Calculated properties

Au$_3$Sc$_2$ (1 1 0) surface (I4/mmm, no. 139)
functional: r²SCAN
work function: 4.0 eV